Computed values

We ran r²SCAN on Ag2AuSiS4 (I-42m) and found that its C11 is 84.9 GPa, its C12 is 65.5 GPa, its C13 is 59.2 GPa, its C33 is 84.3 GPa, its C44 is 17.7 GPa and its C66 is 31.8 GPa.